Calculations on TiCs2Te3 [Cmcm, #63] with r2SCAN+rVV10 yield a shear modulus of elasticity of 6 GPa and a modulus of elasticity in tension of 17 GPa. With r2SCAN+U, we obtain for GaVO4 [Cmcm] a shear modulus of elasticity of 63 GPa and a modulus of elasticity in tension of 160 GPa.